Relaxed structures from a DFT study of Na on Ca's site next to a vacancy of F in CaF2 (Fm-3m)

They can include metastable forms and reference structures, such as a clean host or a free molecule. Learned potentials proposed many of the starting structures, and made any amorphous part.

A periodic cell (Ca39F79Na, charge +1, net moment 1 μB), relaxed in HSE06:
119
Lattice="-5.4676 8.2014 8.2014 -8.2014 8.2014 -5.4676 -8.2014 -5.4676 8.2014" pbc="T T T"
F -6.856 6.853 -1.643
F -9.55 9.536 -1.622
F -6.879 4.1 -1.36
F -4.172 4.174 -1.404
F -9.601 6.806 -1.316
Ca -10.932 10.903 -0.063
Ca -8.203 2.716 0.02
Ca -2.886 2.887 -0.014
Ca -10.977 5.444 0.037
Ca -5.507 5.511 -0.026
Ca -8.219 8.202 -0.038
F -1.355 1.354 0.916
F -6.857 6.853 1.241
F -9.565 9.549 1.254
F -12.269 12.233 1.336
F -6.805 1.376 1.366
F -4.05 1.396 1.369
F -12.317 4.07 1.4
F -9.586 4.09 1.377
F -6.851 4.113 1.363
F -4.162 4.158 1.358
F -12.335 6.806 1.367
F -9.583 6.831 1.376
F -12.303 9.544 1.352
Ca -2.763 -0.089 2.718
Ca -8.199 0.009 2.736
Ca -10.948 2.743 2.73
Ca -5.486 2.744 2.748
Ca -13.706 5.424 2.735
Ca -8.211 5.461 2.716
Ca -10.952 8.197 2.704
Ca -13.686 10.938 2.708
F -6.849 6.846 4.017
F -9.584 9.555 4.042
F -6.821 -1.356 4.104
F -4.104 -1.386 4.091
F -4.101 1.336 4.083
F -12.582 1.369 4.104
F -9.671 1.375 4.103
F -6.871 1.378 4.103
F -12.275 4.126 4.127
F -9.563 4.102 4.102
F -6.83 4.112 4.111
F -4.09 4.09 4.086
F -15.038 6.798 4.089
F -9.582 6.828 4.097
F -12.309 6.873 4.097
F -15.043 9.537 4.094
F -12.308 9.676 4.086
F -15.04 12.254 4.117
F -12.299 12.579 4.091
F -15.021 3.966 4.18
F -14.901 15.009 4.152
Ca -8.253 8.136 5.443
Ca -10.951 10.97 5.44
Ca -8.135 -2.681 5.463
Ca -10.962 0.021 5.454
Ca -5.474 0.005 5.472
Ca -8.213 2.749 5.473
Ca -16.32 5.493 5.462
Ca -10.92 5.495 5.474
Ca -5.467 5.479 5.488
Ca -13.649 8.22 5.458
Ca -16.429 10.902 5.479
Ca -13.797 13.578 5.55
Ca -13.584 2.862 5.563
F -6.873 6.821 6.741
F -6.827 -4.06 6.778
F -9.624 -1.381 6.812
F -6.855 -1.335 6.845
F -9.577 1.361 6.832
F -6.843 1.38 6.833
F -9.544 4.119 6.845
F -6.813 4.103 6.844
F -17.739 6.805 6.821
F -15.005 6.835 6.818
F -12.296 6.863 6.844
F -9.583 6.859 6.842
F -17.778 9.543 6.844
F -15.022 9.558 6.831
F -12.277 9.587 6.822
F -9.544 9.627 6.787
F -12.296 1.418 6.859
F -15.014 4.129 6.927
F -12.262 4.155 6.871
F -17.798 12.279 6.858
F -15.089 12.264 6.869
Ca -8.213 -0.003 8.198
Ca -10.906 2.75 8.229
Ca -13.639 5.501 8.247
Ca -8.146 5.494 8.191
Ca -16.367 8.191 8.181
Ca -10.922 8.221 8.196
Ca -19.162 10.925 8.24
F -17.718 6.773 9.524
F -9.529 6.829 9.549
F -9.599 -1.416 9.578
F -9.579 1.341 9.573
F -12.315 1.382 9.592
F -12.295 4.107 9.571
F -9.548 4.1 9.582
F -15.013 6.833 9.571
F -12.269 6.855 9.584
F -17.706 9.533 9.563
F -15.009 9.564 9.577
F -15.03 4.092 9.663
F -20.426 9.482 9.68
Ca -19.033 8.092 10.804
Na -21.775 10.835 10.828
Ca -13.658 2.731 10.95
Ca -16.375 5.443 10.949
Ca -10.928 5.45 10.936
Ca -10.943 0.003 10.957
F -12.32 4.107 12.276
F -17.744 6.816 12.274
F -15.022 6.847 12.294
F -12.312 1.366 12.352
F -15.049 4.113 12.522
F -15.052 4.114 15.376

A periodic cell (Ca39F79Na), relaxed in HSE06:
119
Lattice="-5.4676 8.2014 8.2014 -8.2014 8.2014 -5.4676 -8.2014 -5.4676 8.2014" pbc="T T T"
F -6.835 6.837 -1.654
F -6.867 4.093 -1.354
F -4.123 4.128 -1.393
F -9.554 9.534 -1.371
F -9.579 6.803 -1.322
Ca -8.208 2.712 0.023
Ca -2.723 2.724 -0.007
Ca -10.97 5.46 0.031
Ca -5.458 5.464 -0.024
Ca -8.21 8.203 -0.019
Ca -10.935 10.898 -0.038
F -6.834 6.83 1.241
F -4.111 4.107 1.347
F -12.278 12.246 1.35
F -6.845 1.369 1.374
F -4.124 1.368 1.363
F -1.425 1.417 1.387
F -12.302 4.075 1.394
F -9.574 4.094 1.379
F -6.835 4.105 1.366
F -12.319 6.812 1.378
F -9.571 6.832 1.38
F -12.304 9.543 1.363
F -9.565 9.551 1.354
Ca -8.208 -0.002 2.744
Ca -2.693 -0.006 2.692
Ca -10.947 2.744 2.728
Ca -5.468 2.737 2.735
Ca -13.709 5.425 2.733
Ca -8.194 5.47 2.727
Ca -10.938 8.204 2.732
Ca -13.683 10.938 2.717
F -6.825 6.839 4.025
F -6.835 -1.365 4.1
F -4.095 -1.373 4.101
F -12.569 1.379 4.094
F -9.669 1.374 4.105
F -6.873 1.372 4.104
F -4.105 1.353 4.086
F -14.99 3.962 4.138
F -12.253 4.133 4.124
F -9.552 4.106 4.1
F -6.827 4.109 4.113
F -4.098 4.097 4.095
F -15.038 6.779 4.095
F -9.559 6.845 4.1
F -12.301 6.876 4.104
F -15.038 9.534 4.098
F -9.581 9.58 4.092
F -12.307 9.674 4.096
F -15.043 12.242 4.124
F -12.305 12.575 4.094
F -14.9 14.985 4.137
Ca -16.404 5.416 5.422
Ca -10.955 0.002 5.472
Ca -5.474 -0.01 5.465
Ca -8.204 2.753 5.473
Ca -13.585 2.86 5.544
Ca -10.898 5.512 5.473
Ca -5.468 5.498 5.5
Ca -13.672 8.199 5.461
Ca -8.186 8.22 5.469
Ca -16.436 10.907 5.481
Ca -10.935 10.959 5.469
Ca -13.791 13.584 5.545
F -6.809 -4.043 6.776
F -9.589 -1.319 6.826
F -6.847 -1.34 6.838
F -9.569 1.392 6.83
F -6.833 1.383 6.832
F -9.539 4.129 6.842
F -17.764 6.802 6.809
F -15.028 6.824 6.819
F -6.886 6.809 6.752
F -12.304 6.853 6.838
F -9.579 6.864 6.845
F -17.784 9.545 6.839
F -15.041 9.556 6.832
F -12.319 9.577 6.827
F -9.611 9.596 6.825
F -12.289 1.406 6.85
F -15.012 4.109 6.873
F -12.256 4.149 6.861
F -6.813 4.098 6.851
F -17.79 12.287 6.86
F -15.082 12.263 6.872
Ca -8.207 -0.003 8.194
Ca -10.901 2.757 8.222
Ca -13.656 5.494 8.219
Ca -8.146 5.51 8.198
Ca -16.385 8.182 8.166
Ca -10.931 8.215 8.202
Ca -19.18 10.931 8.246
F -17.736 6.791 9.519
F -9.566 -1.344 9.557
F -12.302 1.366 9.576
F -9.573 1.375 9.57
F -15.03 4.092 9.56
F -12.291 4.108 9.561
F -9.552 4.114 9.583
F -15.021 6.834 9.567
F -12.282 6.844 9.578
F -9.518 6.839 9.565
F -17.723 9.54 9.556
F -15.031 9.561 9.576
F -20.461 9.518 9.696
Ca -19.057 8.119 10.809
Ca -10.939 -0.014 10.937
Ca -13.657 2.736 10.922
Ca -16.382 5.442 10.928
Ca -10.924 5.468 10.945
F -12.306 1.365 12.344
F -15.031 4.098 12.264
F -12.308 4.094 12.273
F -17.76 6.83 12.267
F -15.045 6.845 12.299
Ca -13.676 5.459 13.676
F -15.113 4.183 14.957
Na -13.779 2.844 16.283

A periodic cell (Ca39F79Na, charge -1, net moment 1 μB), relaxed in HSE06:
119
Lattice="-5.4676 8.2014 8.2014 -8.2014 8.2014 -5.4676 -8.2014 -5.4676 8.2014" pbc="T T T"
F -6.842 4.096 -1.361
F -4.102 4.105 -1.372
F -6.839 6.84 -1.365
F -9.571 6.828 -1.326
F -9.563 9.559 -1.339
Ca -8.203 2.734 0.001
Ca -2.714 2.715 0
Ca -10.94 5.464 0.007
Ca -5.464 5.47 -0.015
Ca -8.203 8.198 0.003
Ca -10.934 10.927 -0.003
F -6.845 1.37 1.372
F -4.131 1.368 1.367
F -1.429 1.426 1.416
F -12.274 4.089 1.373
F -9.552 4.1 1.372
F -6.827 4.101 1.368
F -4.101 4.105 1.364
F -12.303 6.822 1.371
F -9.567 6.829 1.388
F -6.831 6.831 1.357
F -12.3 9.546 1.37
F -9.571 9.559 1.382
F -12.298 12.261 1.365
Ca -8.202 -0.004 2.741
Ca -2.705 -0.001 2.709
Ca -10.928 2.733 2.734
Ca -5.459 2.737 2.737
Ca -13.696 5.431 2.735
Ca -8.189 5.471 2.742
Ca -10.936 8.191 2.745
Ca -13.669 10.932 2.735
F -6.833 -1.366 4.102
F -4.099 -1.37 4.102
F -12.289 1.372 4.091
F -9.558 1.368 4.103
F -6.829 1.367 4.102
F -4.098 1.366 4.102
F -12.262 4.102 4.102
F -9.549 4.101 4.103
F -6.825 4.103 4.105
F -4.097 4.102 4.101
F -15.041 6.85 4.095
F -12.305 6.831 4.106
F -9.564 6.832 4.11
F -6.829 6.84 4.074
F -15.04 9.564 4.103
F -12.304 9.561 4.104
F -9.573 9.568 4.108
F -15.04 12.269 4.106
F -12.309 12.291 4.096
F -14.977 4.139 4.157
F -15.079 14.979 4.164
Ca -16.405 5.434 5.438
Ca -8.203 -2.756 5.491
Ca -10.941 0.004 5.466
Ca -5.463 -0.009 5.469
Ca -8.19 2.743 5.473
Ca -13.676 2.751 5.455
Ca -10.929 5.474 5.471
Ca -5.463 5.496 5.5
Ca -13.679 8.193 5.463
Ca -8.18 8.206 5.495
Ca -16.412 10.938 5.471
Ca -10.939 10.942 5.468
Ca -13.687 13.677 5.459
F -6.787 -4.045 6.775
F -9.569 -1.332 6.834
F -6.838 -1.342 6.837
F -12.294 1.378 6.833
F -9.566 1.386 6.831
F -6.831 1.369 6.832
F -12.292 4.116 6.838
F -9.558 4.112 6.834
F -6.826 4.081 6.842
F -17.772 6.827 6.826
F -15.041 6.831 6.831
F -12.317 6.839 6.836
F -9.598 6.845 6.843
F -6.891 6.79 6.778
F -17.774 9.564 6.832
F -15.043 9.564 6.834
F -12.321 9.569 6.834
F -9.603 9.572 6.84
F -17.777 12.302 6.84
F -15.049 12.291 6.847
F -15.034 4.1 6.865
Ca -8.203 0.005 8.199
Ca -10.929 2.748 8.196
Ca -13.676 5.468 8.198
Ca -8.169 5.5 8.205
Ca -16.408 8.195 8.194
Ca -10.944 8.206 8.204
Ca -19.164 10.933 8.231
F -20.442 9.506 9.524
F -9.566 -1.335 9.562
F -12.3 1.371 9.553
F -9.571 1.385 9.566
F -15.038 4.101 9.57
F -12.303 4.105 9.555
F -9.569 4.111 9.571
F -17.761 6.82 9.556
F -15.038 6.834 9.569
F -12.316 6.836 9.571
F -9.594 6.843 9.568
F -17.732 9.561 9.564
F -15.024 9.563 9.567
Ca -10.937 0 10.933
Ca -13.667 2.734 10.93
Ca -16.404 5.462 10.941
Ca -10.935 5.469 10.937
Ca -19.144 8.207 10.917
F -12.306 1.371 12.277
F -15.035 4.098 12.278
F -12.307 4.099 12.271
F -17.767 6.83 12.295
F -15.038 6.836 12.302
F -15.096 4.163 14.981
Na -13.704 2.769 16.368

A periodic cell (Ca39F79Na, charge +1, net moment 1 μB), relaxed in DD-r2SCAN (45.6% exact exchange):
119
Lattice="-5.4035 8.1053 8.1053 -8.1053 8.1053 -5.4035 -8.1053 -5.4035 8.1053" pbc="T T T"
F -6.774 6.774 -1.597
F -9.437 9.427 -1.58
F -4.125 4.129 -1.391
F -6.797 4.055 -1.346
F -9.488 6.729 -1.308
Ca -10.8 10.774 -0.061
Ca -8.108 2.686 0.02
Ca -2.853 2.857 -0.016
Ca -10.848 5.382 0.036
Ca -5.444 5.451 -0.024
Ca -8.12 8.109 -0.035
F -1.335 1.334 0.886
F -6.769 4.066 1.344
F -4.114 4.114 1.347
F -6.775 6.775 1.253
F -12.157 9.44 1.333
F -9.452 9.439 1.262
F -12.125 12.095 1.321
F -6.726 1.36 1.352
F -3.998 1.383 1.353
F -12.175 4.025 1.381
F -9.473 4.044 1.362
F -12.189 6.731 1.354
F -9.468 6.754 1.352
Ca -2.725 -0.081 2.683
Ca -8.102 0.01 2.707
Ca -10.82 2.709 2.7
Ca -5.42 2.714 2.717
Ca -13.546 5.361 2.703
Ca -8.114 5.401 2.688
Ca -10.822 8.102 2.677
Ca -13.522 10.812 2.678
F -4.055 -1.367 4.046
F -4.048 1.32 4.03
F -4.043 4.044 4.042
F -14.861 6.726 4.042
F -12.165 6.78 4.048
F -9.467 6.753 4.046
F -6.767 6.763 3.991
F -14.865 9.435 4.045
F -9.469 9.447 4.011
F -12.162 9.545 4.036
F -12.156 12.408 4.042
F -6.743 -1.34 4.056
F -12.413 1.351 4.054
F -9.541 1.36 4.054
F -6.781 1.362 4.057
F -14.854 3.916 4.119
F -12.136 4.074 4.079
F -9.456 4.056 4.054
F -6.752 4.065 4.061
F -14.865 12.119 4.069
F -14.72 14.847 4.098
Ca -8.047 -2.655 5.404
Ca -10.834 0.023 5.386
Ca -5.408 0.004 5.407
Ca -8.115 2.717 5.409
Ca -16.132 5.426 5.392
Ca -10.79 5.431 5.41
Ca -5.402 5.417 5.423
Ca -13.489 8.122 5.392
Ca -8.148 8.05 5.387
Ca -16.236 10.777 5.415
Ca -10.824 10.841 5.374
Ca -13.426 2.827 5.496
Ca -13.633 13.422 5.485
F -6.758 -4.022 6.707
F -9.509 -1.365 6.733
F -17.531 6.728 6.734
F -14.828 6.754 6.739
F -6.782 6.753 6.679
F -14.845 9.447 6.749
F -12.134 9.478 6.742
F -9.431 9.515 6.714
F -6.772 -1.325 6.765
F -9.466 1.345 6.752
F -12.153 1.402 6.773
F -6.763 1.361 6.754
F -14.838 4.083 6.828
F -12.117 4.108 6.794
F -9.432 4.072 6.764
F -6.734 4.057 6.762
F -12.149 6.785 6.762
F -9.465 6.778 6.763
F -17.57 9.434 6.766
F -17.587 12.138 6.775
F -14.912 12.12 6.792
Ca -8.117 -0.002 8.101
Ca -10.778 2.72 8.132
Ca -13.48 5.437 8.147
Ca -8.051 5.432 8.096
Ca -16.176 8.095 8.084
Ca -10.793 8.126 8.102
Ca -18.937 10.797 8.141
F -17.509 6.692 9.404
F -9.421 6.751 9.439
F -17.504 9.423 9.449
F -9.486 -1.403 9.463
F -9.465 1.325 9.461
F -12.169 1.367 9.471
F -14.854 4.045 9.522
F -12.152 4.059 9.464
F -9.434 4.057 9.468
F -14.839 6.754 9.464
F -12.127 6.776 9.471
F -14.839 9.452 9.465
F -20.191 9.374 9.561
Ca -18.81 7.997 10.676
Na -21.522 10.708 10.691
Ca -10.816 0.005 10.827
Ca -13.503 2.702 10.822
Ca -16.182 5.377 10.817
Ca -10.8 5.39 10.809
F -12.173 4.06 12.141
F -17.538 6.738 12.126
F -12.167 1.351 12.197
F -14.85 6.765 12.156
F -14.868 4.062 12.343
F -14.874 4.065 15.205

A periodic cell (Ca39F79Na), relaxed in DD-r2SCAN (45.6% exact exchange):
119
Lattice="-5.4035 8.1053 8.1053 -8.1053 8.1053 -5.4035 -8.1053 -5.4035 8.1053" pbc="T T T"
F -6.752 6.754 -1.607
F -4.074 4.078 -1.377
F -9.439 9.423 -1.358
F -6.786 4.046 -1.341
F -9.467 6.722 -1.312
Ca -2.692 2.694 -0.009
Ca -10.841 5.395 0.03
Ca -5.395 5.401 -0.024
Ca -8.11 8.104 -0.019
Ca -10.805 10.77 -0.038
F -6.752 6.75 1.246
F -4.073 1.352 1.347
F -6.754 4.057 1.346
F -4.062 4.059 1.333
F -12.159 9.437 1.346
F -9.452 9.438 1.338
F -12.133 12.107 1.334
F -6.764 1.352 1.359
F -1.402 1.395 1.363
F -12.159 4.027 1.377
F -9.461 4.045 1.364
F -12.174 6.735 1.362
F -9.457 6.751 1.358
Ca -8.11 -0.002 2.712
Ca -2.661 -0.006 2.66
Ca -10.819 2.707 2.699
Ca -5.402 2.704 2.703
Ca -13.548 5.361 2.701
Ca -8.097 5.406 2.696
Ca -10.81 8.105 2.699
Ca -13.519 10.811 2.688
F -4.053 1.335 4.036
F -12.398 1.357 4.047
F -14.861 6.708 4.046
F -9.446 6.765 4.048
F -6.745 6.758 3.991
F -14.861 9.431 4.05
F -12.161 9.541 4.048
F -9.468 9.468 4.044
F -12.159 12.399 4.048
F -4.044 -1.356 4.052
F -6.755 -1.349 4.051
F -9.538 1.358 4.056
F -6.783 1.356 4.056
F -14.819 3.915 4.085
F -4.05 4.049 4.051
F -12.112 4.078 4.076
F -9.444 4.056 4.052
F -6.747 4.061 4.062
F -12.158 6.782 4.054
F -14.866 12.105 4.076
F -14.723 14.817 4.085
Ca -10.825 0.003 5.405
Ca -5.407 -0.009 5.4
Ca -8.105 2.718 5.408
Ca -16.211 5.352 5.357
Ca -10.771 5.444 5.408
Ca -5.403 5.434 5.436
Ca -13.51 8.101 5.395
Ca -8.09 8.123 5.405
Ca -16.242 10.78 5.417
Ca -10.808 10.828 5.402
Ca -13.425 2.823 5.478
Ca -13.627 13.425 5.48
F -6.736 -4.003 6.703
F -9.475 -1.306 6.745
F -9.458 1.373 6.749
F -17.555 6.723 6.729
F -14.851 6.74 6.737
F -6.799 6.736 6.684
F -12.172 9.466 6.747
F -9.496 9.481 6.744
F -6.764 -1.329 6.757
F -12.145 1.389 6.766
F -6.753 1.364 6.752
F -6.733 4.05 6.769
F -14.834 4.06 6.788
F -12.11 4.101 6.782
F -9.427 4.079 6.762
F -12.158 6.773 6.756
F -9.463 6.781 6.763
F -17.576 9.434 6.762
F -14.862 9.443 6.751
F -17.58 12.142 6.778
F -14.905 12.118 6.793
Ca -8.109 -0.003 8.098
Ca -10.773 2.723 8.125
Ca -13.495 5.428 8.122
Ca -8.051 5.445 8.103
Ca -16.193 8.084 8.07
Ca -10.802 8.118 8.106
Ca -18.955 10.802 8.149
Ca -13.515 10.785 8.127
F -9.454 -1.332 9.445
F -14.853 4.043 9.443
F -17.527 6.709 9.405
F -17.519 9.427 9.444
F -12.156 1.35 9.457
F -9.46 1.355 9.459
F -12.147 4.059 9.451
F -9.437 4.065 9.469
F -14.847 6.754 9.455
F -12.14 6.764 9.465
F -9.413 6.757 9.452
F -14.859 9.447 9.463
F -20.226 9.411 9.583
Ca -18.834 8.023 10.683
Ca -10.811 -0.014 10.807
Ca -13.497 2.701 10.795
Ca -16.19 5.378 10.798
Ca -10.796 5.404 10.816
F -14.854 4.049 12.12
F -12.162 4.046 12.133
F -17.554 6.75 12.122
F -12.16 1.347 12.191
F -14.871 6.763 12.154
Ca -13.516 5.395 13.515
F -14.934 4.131 14.784
Na -13.624 2.817 16.087

A periodic cell (Ca39F79Na, charge -1, net moment 1 μB), relaxed in DD-r2SCAN (45.6% exact exchange):
119
Lattice="-5.4035 8.1053 8.1053 -8.1053 8.1053 -5.4035 -8.1053 -5.4035 8.1053" pbc="T T T"
F -4.053 4.055 -1.355
F -6.761 4.049 -1.347
F -9.458 6.75 -1.316
F -6.76 6.76 -1.333
F -9.453 9.45 -1.326
Ca -8.107 2.703 -0.002
Ca -2.683 2.684 -0.002
Ca -10.811 5.401 0.004
Ca -5.401 5.406 -0.013
Ca -8.108 8.103 0.003
Ca -10.807 10.801 -0.003
F -4.081 1.352 1.35
F -4.053 4.057 1.349
F -6.751 6.752 1.347
F -12.155 12.122 1.349
F -6.764 1.355 1.355
F -1.407 1.405 1.391
F -12.132 4.044 1.354
F -9.441 4.053 1.354
F -6.749 4.053 1.351
F -12.159 6.744 1.353
F -9.456 6.75 1.368
F -12.156 9.437 1.353
F -9.46 9.45 1.365
Ca -8.105 -0.003 2.707
Ca -2.674 0 2.676
Ca -10.799 2.702 2.7
Ca -5.396 2.706 2.704
Ca -13.536 5.369 2.701
Ca -8.094 5.407 2.709
Ca -10.809 8.095 2.711
Ca -13.509 10.802 2.702
F -12.131 1.356 4.042
F -14.866 6.772 4.046
F -6.75 6.76 4.03
F -12.165 12.132 4.047
F -6.754 -1.35 4.052
F -4.05 -1.353 4.051
F -9.441 1.352 4.054
F -6.748 1.351 4.053
F -4.05 1.35 4.052
F -14.808 4.092 4.103
F -12.123 4.052 4.053
F -9.439 4.054 4.053
F -6.746 4.055 4.056
F -4.05 4.056 4.054
F -12.162 6.748 4.055
F -9.453 6.753 4.059
F -12.161 9.443 4.055
F -14.864 9.454 4.054
F -9.46 9.456 4.058
F -14.863 12.129 4.056
F -14.903 14.809 4.108
Ca -8.107 -2.722 5.425
Ca -10.811 0.004 5.401
Ca -5.399 -0.008 5.403
Ca -13.519 2.713 5.387
Ca -8.095 2.71 5.407
Ca -16.214 5.372 5.373
Ca -10.803 5.408 5.405
Ca -5.4 5.432 5.434
Ca -13.519 8.097 5.398
Ca -8.085 8.11 5.428
Ca -16.219 10.812 5.405
Ca -10.81 10.812 5.402
Ca -13.521 13.52 5.391
F -6.714 -4.002 6.7
F -17.564 6.749 6.747
F -6.806 6.717 6.704
F -9.456 -1.318 6.753
F -6.757 -1.327 6.755
F -12.152 1.361 6.751
F -9.454 1.368 6.75
F -6.751 1.352 6.75
F -6.748 4.034 6.76
F -14.859 4.052 6.78
F -12.152 4.064 6.755
F -9.448 4.063 6.753
F -14.866 6.751 6.75
F -12.172 6.758 6.755
F -9.485 6.763 6.76
F -17.566 9.454 6.753
F -14.866 9.454 6.753
F -12.176 9.457 6.753
F -9.489 9.459 6.759
F -17.568 12.158 6.758
F -14.87 12.15 6.762
Ca -8.107 0.005 8.102
Ca -10.803 2.715 8.099
Ca -13.517 5.403 8.101
Ca -8.075 5.436 8.107
Ca -16.216 8.1 8.098
Ca -10.816 8.109 8.106
Ca -18.939 10.806 8.133
F -12.155 1.355 9.441
F -12.159 4.057 9.443
F -17.556 6.744 9.446
F -20.207 9.401 9.412
F -9.455 -1.321 9.45
F -9.459 1.367 9.453
F -14.862 4.055 9.456
F -9.457 4.062 9.457
F -14.863 6.755 9.456
F -12.172 6.755 9.457
F -9.483 6.762 9.454
F -17.528 9.451 9.452
F -14.849 9.452 9.453
Ca -10.808 0.001 10.805
Ca -13.507 2.703 10.801
Ca -16.213 5.4 10.812
Ca -10.807 5.405 10.807
Ca -18.923 8.115 10.794
F -12.161 1.355 12.132
F -14.859 4.052 12.134
F -12.162 4.053 12.129
F -17.56 6.752 12.152
F -14.862 6.756 12.157
F -14.916 4.112 14.807
Na -13.555 2.749 16.164

A periodic cell (Ca39F79Na, charge +1, net moment 1 μB), relaxed in r2SCAN:
119
Lattice="-5.4383 8.1575 8.1575 -8.1575 8.1575 -5.4383 -8.1575 -5.4383 8.1575" pbc="T T T"
F -6.817 6.816 -1.615
F -9.497 9.487 -1.603
F -6.839 4.079 -1.354
F -4.146 4.15 -1.399
F -9.549 6.773 -1.315
Ca -10.872 10.845 -0.064
Ca -8.16 2.702 0.02
Ca -2.861 2.865 -0.015
Ca -10.917 5.417 0.036
Ca -5.475 5.481 -0.025
Ca -8.17 8.157 -0.036
F -1.35 1.351 0.951
F -6.817 6.817 1.253
F -12.233 9.5 1.342
F -9.511 9.5 1.258
F -12.204 12.173 1.327
F -6.773 1.368 1.361
F -4.033 1.389 1.359
F -12.251 4.051 1.391
F -9.533 4.069 1.37
F -6.811 4.092 1.354
F -4.137 4.136 1.352
F -12.265 6.774 1.361
F -9.527 6.797 1.364
Ca -2.742 -0.082 2.692
Ca -8.156 0.01 2.724
Ca -10.89 2.726 2.717
Ca -5.454 2.731 2.732
Ca -13.63 5.396 2.721
Ca -8.165 5.434 2.705
Ca -10.891 8.155 2.692
Ca -13.608 10.883 2.696
F -6.811 6.809 4.011
F -9.529 9.507 4.03
F -4.08 -1.375 4.068
F -6.785 -1.348 4.083
F -4.074 1.33 4.055
F -12.497 1.361 4.081
F -9.605 1.368 4.081
F -6.826 1.371 4.082
F -14.945 3.939 4.145
F -12.211 4.102 4.105
F -9.514 4.081 4.08
F -6.794 4.092 4.088
F -4.07 4.071 4.066
F -14.954 6.768 4.066
F -12.241 6.828 4.074
F -9.528 6.795 4.074
F -14.96 9.494 4.072
F -12.239 9.61 4.062
F -14.962 12.193 4.095
F -12.235 12.492 4.067
F -14.814 14.938 4.121
Ca -8.093 -2.667 5.443
Ca -10.903 0.023 5.423
Ca -5.441 0.006 5.441
Ca -8.167 2.735 5.443
Ca -16.237 5.459 5.42
Ca -10.86 5.466 5.445
Ca -8.206 8.097 5.425
Ca -13.577 8.174 5.427
Ca -10.893 10.91 5.41
Ca -13.511 2.846 5.532
Ca -5.438 5.453 5.461
Ca -16.341 10.845 5.45
Ca -13.722 13.507 5.52
F -6.83 6.792 6.721
F -6.796 -4.043 6.752
F -9.567 -1.368 6.778
F -6.811 -1.328 6.811
F -12.229 1.409 6.819
F -9.525 1.356 6.795
F -6.804 1.373 6.797
F -12.196 4.133 6.838
F -9.493 4.098 6.808
F -6.777 4.082 6.806
F -17.644 6.769 6.778
F -14.926 6.796 6.779
F -12.231 6.826 6.807
F -9.531 6.819 6.809
F -17.684 9.494 6.809
F -14.941 9.507 6.793
F -12.214 9.537 6.785
F -9.498 9.572 6.756
F -17.702 12.215 6.821
F -15.008 12.199 6.835
F -14.935 4.108 6.88
Ca -8.103 5.464 8.149
Ca -16.281 8.147 8.134
Ca -8.167 0.001 8.153
Ca -10.847 2.736 8.184
Ca -13.569 5.472 8.201
Ca -10.867 8.177 8.154
Ca -19.06 10.867 8.197
F -9.544 -1.403 9.522
F -9.526 1.336 9.522
F -12.247 1.374 9.536
F -12.23 4.084 9.524
F -9.496 4.082 9.53
F -17.624 6.736 9.468
F -14.936 6.797 9.522
F -12.206 6.819 9.533
F -9.482 6.792 9.497
F -17.616 9.485 9.509
F -14.935 9.512 9.525
F -14.95 4.069 9.601
F -20.325 9.439 9.628
Ca -18.933 8.051 10.745
Na -21.673 10.793 10.769
Ca -10.884 0.003 10.896
Ca -13.584 2.715 10.893
Ca -16.289 5.416 10.888
Ca -10.869 5.423 10.879
F -12.253 4.086 12.218
F -17.651 6.782 12.206
F -14.944 6.808 12.232
F -12.244 1.36 12.28
F -14.965 4.09 12.447
F -14.975 4.096 15.24
